Crystal & Symmetry & Case & Theory & Remark & Result \\
\hline
4H-SiC & P63mc, no. 186 & carbon interstitial next to phosphorus replacing carbon & DFT-r2SCAN & P_C–C_i(+3) has rearranged away from the named sites & binding energy (positive if they attract) (P_C(+1) + C_i(+2) → P_C–C_i(+3)) -0.96 eV \\
monoclinic HfO2 & P21/c, no. 14 & yttrium replacing hafnium next to tungsten replacing hafnium & DFT-HSE06 & - & binding energy (positive if they attract) (Fermi level at mid-gap) 0.55 eV; binding energy (positive if they attract) (between neutral defects) 3.34 eV \\
wurtzite GaN & P63mc & In on Ga's site next to interstitial Be & DFT-r2SCAN & - & binding energy (positive if they attract) (In_Ga(0) + Be_i(+2) → In_Ga–Be_i(+2)) 0.30 eV \\
alpha-quartz SiO2 & P3221, no. 154 & magnesium replacing silicon next to gallium replacing silicon & DFT-HSE06 & the host may rearrange around Mg_Si(+1); a lower state of Mg_Si(+1) may be missing & binding energy (positive if they attract) (Fermi level at the valence band's top) 1.06 eV \\
theta-Al2O3 & - & hydrogen interstitial next to gallium replacing aluminum & DFT-HSE06 & - & binding energy (positive if they attract) (Fermi level at the valence band's top) 0.05 eV; binding energy (positive if they attract) (Fermi level at mid-gap) 0.05 eV; binding energy (positive if they attract) (Fermi level at the conduction band's bottom) 0.07 eV; binding energy (positive if they attract) (between neutral defects) 0.01 eV \\
diamond cubic Si & - & chlorine interstitial next to a substitutional antimony impurity & DFT-HSE06 & Sb_Si–Cl_i(+2) is lower with its parts further apart & binding energy (positive if they attract) (Fermi level at the valence band's top) -0.45 eV; binding energy (positive if they attract) (Fermi level at mid-gap) -0.45 eV \\
monoclinic ZrO2 & P21/c & Ca on Zr's site next to Ga on Zr's site & DFT-HSE06 & the host may rearrange around Ca_Zr–Ga_Zr(-1); the host may rearrange around Ca_Zr(0) & binding energy (positive if they attract) (Ca_Zr(0) + Ga_Zr(-1) → Ca_Zr–Ga_Zr(-1)) 1.10 eV \\
HfZrO4 & Pc & Al on Hf's site next to Ti on Hf's site, an ordered alloy & PBE0 & Al_Hf–Ti_Hf can rearrange into a lower defect & binding energy (positive if they attract) (Al_Hf(0) + Ti_Hf(0) → Al_Hf–Ti_Hf(0)) 0.22 eV; binding energy (positive if they attract) (Al_Hf(-1) + Ti_Hf(0) → Al_Hf–Ti_Hf(-1)) 0.20 eV; binding energy (positive if they attract) (Al_Hf(-1) + Ti_Hf(-1) → Al_Hf–Ti_Hf(-2)) -0.03 eV; binding energy (positive if they attract) (Al_Hf(-1) + Ti_Hf(-2) → Al_Hf–Ti_Hf(-3)) -0.15 eV \\
β-Ga2O3 & - & oxygen monovacancy next to a gallium monovacancy & DFT-HSE06 & a lower state of v_Ga–v_O(+2) may be missing; v_Ga–v_O can rearrange into a lower defect; v_Ga can rearrange into a lower defect & binding energy (positive if they attract) (v_Ga(0) + v_O(+2) → v_Ga–v_O(+2)) 2.13 eV \\
hexagonal La2O3 & P-3m1 & Zr on La's site next to a vacancy of O & DFT-HSE06 & a level of Zr_La(0) may be missing & binding energy (positive if they attract) (between neutral defects) 0.12 eV \\